When CH4 adsorbed on bare Si(111), with adatoms and rest atoms (2×2) (coverage 0.65 per nm², intact) is calculated with r2SCAN+rVV10, the surface preparation energy (distortion to the adsorption geometry) is 0.00 eV, the adsorbate deformation energy is 0.00 eV, the interaction term of the adsorption energy, with adsorbate and surface in their deformed geometries is -0.19 eV, the E_ads,nl (nonlocal dispersion part of the adsorption energy) is -0.11 eV, the adsorption-induced change in zero-point energy is 0.02 eV and the harmonic wavenumber of the highest-frequency adsorbate mode is 3139 cm⁻¹.
We ran r2SCAN+rVV10 on SiH(NMe2)3 adsorbed on hydroxylated monoclinic HfO2(001), with 7.6 bridging OH per nm² (coverage 0.95 per nm², intact) and found that its surface preparation energy (distortion to the adsorption geometry) is 0.15 eV, its adsorbate deformation energy is 0.16 eV, its interaction term of the adsorption energy, with adsorbate and surface in their deformed geometries is -1.40 eV and its E_ads,nl (nonlocal dispersion part of the adsorption energy) is -0.67 eV.